First-principles data

[r2SCAN + T-matrix and Boltzmann transport] zinc-blende InP [F-43m, #216], substitutional oxygen impurity at the phosphorus site (OP), 1×10²⁰ cm⁻³ of defects in the -1 charge state, neglecting phonon-carrier scattering (remark: this method missed its lab check on dopants that give free carriers; the defect's scattering is probably a little low): lattice thermal conductivity at 300 K with defect scattering from force-constant changes only = 27.1 W/m·K
[PBEsol (partly with r2SCAN force constants) + T-matrix and Boltzmann transport] α-Al2O3, substitutional niobium impurity at the aluminum site (NbAl), charge state +2, free-carrier scattering neglected, defect concentration 1 × 10²⁰ cm⁻³, directionally averaged (remark: the same calculation in r2SCAN missed its lab check on dopants that give free carriers; may not be converged in the phonon mesh): lattice thermal conductivity at 300 K with defect scattering from the mass difference only = 29.7 W/m·K
[HSE06 (partly with r2SCAN force constants) + T-matrix and Boltzmann transport] 4H-SiC [P63mc], Ga on C's site, 4H polytype, hexagonal (h) C site, charge -1, no free-carrier scattering, 1e20 defects/cm³, averaged over directions (remark: the same calculation in r2SCAN missed its lab check on dopants that give free carriers): lattice thermal conductivity at 300 K with defect scattering from the mass difference only = 218 W/m·K
[HSE06 (partly with r2SCAN force constants) + T-matrix and Boltzmann transport] diamond-cubic Ge [Fd-3m, #227], carbon at a substitutional site (CGe), charge state 0, 1×10²⁰ defects per cm³ (remark: the same calculation in r2SCAN missed its lab check): lattice thermal conductivity at 300 K with defect scattering from the mass difference only = 57.0 W/m·K, lattice thermal conductivity at 300 K with defect scattering from force-constant changes only = 55.0 W/m·K
[PBEsol (partly with r2SCAN force constants) + T-matrix and Boltzmann transport] zinc-blende InAs [F-43m], B on In's site, neutral, 1e20 defects/cm³ (remark: the same calculation in r2SCAN missed its lab check; the host's gap nearly or wholly closes in this functional): lattice thermal conductivity at 300 K with a boundary scattering length of 20 nm = 2.45 W/m·K, lattice thermal conductivity at 300 K with a boundary scattering length of 100 nm = 4.65 W/m·K, lattice thermal conductivity at 300 K with a boundary scattering length of 1000 nm = 8.59 W/m·K
[r2SCAN + T-matrix and Boltzmann transport] wurtzite AlN [P63mc], P on Al's site, charge +2, no free-carrier scattering, 1e20 defects/cm³, averaged over directions (remark: this method missed its lab check on dopants that give free carriers; the defect's scattering is probably a little low): lattice thermal conductivity at 300 K with a boundary scattering length of 20 nm = 31.6 W/m·K, lattice thermal conductivity at 300 K with a boundary scattering length of 100 nm = 77.5 W/m·K, lattice thermal conductivity at 300 K with a boundary scattering length of 1000 nm = 162 W/m·K
[r2SCAN + T-matrix and Boltzmann transport] corundum-type Ga2O3, substitutional tantalum impurity at the gallium site (TaGa), +2 charge state, excluding phonon scattering by free carriers, isotropic average (remark: this method missed its lab check on dopants that give free carriers; the defect's scattering is probably a little low): 300 K lattice thermal conductivity at a defect density of 1E17 cm-3 = 16.3 W/m·K, lattice thermal conductivity at 300 K for a defect concentration of 1 × 10¹⁸ cm⁻³ = 16.3 W/m·K, phonon thermal conductivity at 300 K and a defect density of 1 × 10¹⁹ cm⁻³ = 15.8 W/m·K, lattice contribution to the thermal conductivity at 300 K with 1 × 10²⁰ defects per cm³ = 13.1 W/m·K, phonon heat conductivity for 1 × 10²¹ defects per cubic centimeter at 300 K = 7.49 W/m·K
[PBEsol (partly with r2SCAN force constants) + T-matrix and Boltzmann transport] C [Fd-3m, #227], aluminum at an interstitial site (Al_{i}), q = +2, S = 1/2, no scattering by free electrons or holes (remark: the same calculation in r2SCAN missed its lab check on dopants that give free carriers; leaves out scattering by the defect's spin or reorientation; rough, as it's largely extrapolated to long waves; from a small supercell, whose images affect the defect strongly): phonon heat conductivity for 1 × 10²¹ defects per cubic centimeter at 300 K = 204 W/m·K